Simulation summary

With HSE06 on r²SCAN geometries, we obtain for a Ga atom (bonded to 4 O; 3.84 Å from the defect) at an O vacancy (charge 0; the missing O was bonded to 3 Ga; nearest metals Ga at 1.6 Å, Ga at 1.7 Å, Ga at 2.3 Å, Ga at 2.9 Å and Ga at 3.1 Å) in amorphous indium gallium oxide with an atomic In:Ga ratio of 1:2 (remark: such values missed their lab check; a learned potential made the glass) a quadrupole coupling C_Q of ⁷¹Ga of 11.8 MHz. With r²SCAN, we obtain for non-polar orthorhombic (Pbcn) ZrO2 with Se on 3.12% of the anion sites (unstrained Zr$_{32}$O$_{62}$Se$_2$ supercell) (remark: not checked against measurements) a theoretical band gap (counting any defect levels) of 3.54 eV. Calculations on Te-substituted GaAlAs$_2$ (P-4m2, 1.56% of As atoms replaced, dopant density 3.4×10²⁰ cm⁻³) (ordered alloy, neutral dopants in a periodic supercell, undoped r2SCAN lattice parameters, without SOC) with LAK on r²SCAN geometries (remark: not checked against measurements) yield a dopant scattering potential for electrons (rms matrix element times cell volume, between states 1.11 Å⁻¹ apart and 0.00 eV from the band edge) of 13 eV Å³. With r²SCAN molecular dynamics, we obtain for one impact of a neutral 75 eV Ar atom on Si(100)-(2×1):Br with one Br per dimer Si atom (normal incidence, aimed 0.1 Å from the highest Si atom, on a line passing 0.77 Å from an Br 2.1 Å above the top and 0.10 Å from an Si at the top, slab at 0 K, depths below the host's highest atom, negative above it) (remark: one trajectory, not a mean) a depth of the projectile (at 19.6 fs) of -2.74 Å, a depth of the projectile (at 24.7 fs) of -2.43 Å, a depth of the projectile (at 66.2 fs) of -0.80 Å, a depth of the projectile (at 154 fs) of -1.21 Å, a depth of the projectile (at 212.4 fs) of -2.47 Å and a depth of the projectile (at 293.4 fs) of -5.25 Å. With HSE06, we obtain for Ar in an interstitial position (Ar$_\text{i}$) in hexagonal GeO$_2$ (ground-state configuration along the migration path) (remark: not checked against measurements) a lowest principal value of the elastic dipole (positive if it expands the crystal) (charge 0) of 4.8 eV, a middle principal value of the elastic dipole (positive if it expands the crystal) (charge 0) of 5.5 eV and a highest principal value of the elastic dipole (positive if it expands the crystal) (charge 0) of 12.9 eV. With B2GP-PLYP-D3(BJ)//ωB97X-D3(BJ), we obtain for the gas-phase dissociative ionization e⁻ + Y(NMe2)2(OH) → Y(NMe2)2⁺ + OH + 2 e⁻ (remark: not checked against measurements) a thermochemical threshold energy at 0 K of 10.53 eV. With rev-vdW-DF2//r²SCAN+rVV10, we obtain for the reaction Zn* + 2 F* + 2 CH3COOH(g) → Zn vacancy + Zn(CH3COO)2(g) + 2 HF(g) at a top Zn atom (originally bonded to 5 F) on ZnF2(110) (1.65 nm² cell) (remark: r2SCAN+rVV10 missed its lab check on which materials etch) an overall reaction energy per atom removed of 2.71 eV. Calculations on an O atom (bonded to 2 In and 2 Ga at 1.84 to 2.50 Å) in a-In–Ga–Zn–O with cation ratio In:Ga:Zn = 4:1:1 (non-defective cell, melt-quench realization 6) with LAK on r²SCAN geometries (remark: such values missed their lab check; a learned potential made the glass; the sign means little, as η is near 1) yield a quadrupole coupling C_Q of ¹⁷O of 3.50 MHz. Calculations on an O vacancy near the interface of amorphous Al2O3 on amorphous SiO2 (5.2 Å into the amorphous Al2O3 from interface 1) with HSE06 (remark: one site in one model; a nearby site is lower; a lower state of another sort isn't counted; includes a wider rearrangement of the stack; a lower structure may be missing; this method missed its lab check) yield a transition level above valence band of amorphous Al2O3 (+2/0) of 4.27 eV. With r²SCAN+rVV10, we obtain for a substitutional Zr impurity at the Al site (Zr$_\text{Al}$) in GaAlSb$_2$ (P-4m2, no. 115) (alloy with an ordered atomic arrangement) a unpaired electrons (charge +1) of 0.0, a unpaired electrons (charge 0) of 1 and a local moment on the Zr atom (charge 0, in its PAW sphere) of 0.53 μB. Calculations on the Ga-S pair (Ga$_\text{As}$–S$_\text{As}$) in GaAs (charge +1, spin 1, about Cs symmetry, nucleus: Ga with 1 Ga at 2.39 Å, 2 As at 2.47 Å and 1 S at 2.50 Å, 2.39 Å from the atom with the most spin) with HSE06 (remark: the ground state is unsure; the isotropic part lacks core polarization) yield an isotropic ⁶⁹Ga hyperfine coupling a of -81.4 MHz and an axial ⁶⁹Ga hyperfine coupling b (A∥ = a + 2b) of 2.14 MHz. Calculations on the reaction Mo(CH2CHCH2)Cp(CO)2(g) + 7 N2H4(g) → Mo(s) + CH3CHCH2(g) + 5 HCN(g) + 2 CO(g) + 9 NH3(g) with ωB97M-V with measured sublimation enthalpies (remark: this method missed its lab check) yield a reaction enthalpy at 298 K of -4.76 eV. With ωB97M-V//ωB97X-D3(BJ), we obtain for gaseous Pt(OH)(hfac) (name: (hexafluoroacetylacetonato)(hydroxo)platinum) a Pt 5d share of the orbital emptied by vertical ionization of 48 %, a O 2p share of the orbital emptied by vertical ionization of 41 %, a Pt 6s share of the orbital emptied by vertical ionization of 6 % and a root-mean-square radius of the orbital emptied by vertical ionization of 1.5 Å. Calculations on gaseous Cr(CO)2 (name: dicarbonylchromium) with binary-encounter-Bethe (BEB) theory on G0W0 levels//ωB97X-D3(BJ) (remark: not checked against measurements; spin-contaminated) yield an electron-impact ionization rate coefficient (Maxwellian electrons, kT = 2 eV) of 1.2e-15 m³/s, an electron-impact ionization rate coefficient (Maxwellian electrons, kT = 3 eV) of 5.3e-15 m³/s, an electron-impact ionization rate coefficient (Maxwellian electrons, kT = 5 eV) of 2.2e-14 m³/s and an electron-impact ionization rate coefficient (Maxwellian electrons, kT = 10 eV) of 8.6e-14 m³/s. With G0W0@ωB97X-D3(BJ)//ωB97X-D3(BJ), we obtain for gaseous MnF4 (name: manganese tetrafluoride) (remark: not checked against measurements) a binding energy of occupied level 1 (counted from the highest, with levels of like energy grouped) of 13.1 eV, a binding energy of occupied level 2 (counted from the highest, with levels of like energy grouped) of 14.1 eV, a binding energy of occupied level 3 (counted from the highest, with levels of like energy grouped) of 15.3 eV, a binding energy of occupied level 4 (counted from the highest, with levels of like energy grouped) of 15.7 eV, a binding energy of occupied level 5 (counted from the highest, with levels of like energy grouped) of 15.8 eV and a binding energy of occupied level 6 (counted from the highest, with levels of like energy grouped) of 16.3 eV. With TASK, we obtain for Pd2In (Pnma) (remark: not checked against measurements) a product ρλ of resistivity and mean free path (constant mean free path, along a) of 21.5 ×10⁻¹⁶ Ω m², a product ρλ of resistivity and mean free path (constant mean free path, along b) of 11.0 ×10⁻¹⁶ Ω m², a product ρλ of resistivity and mean free path (constant mean free path, along c) of 10.2 ×10⁻¹⁶ Ω m² and a product ρλ of resistivity and mean free path (constant mean free path, averaged over directions) of 12.7 ×10⁻¹⁶ Ω m².